First-principles data

The etch step *ReCl3 + *Cl → ReCl4(g) (the Re is an adatom, and takes Cl from the terrace) on Re(0001) with 5.7 Cl per nm² on its terrace (1.05 nm² cell) was studied in RPBE//r2SCAN+rVV10 (remark: not checked against measurements; the open-shell product is less sure), where its overall barrier (largest rise from any state to a later one, desorption included) equals 2.06 eV.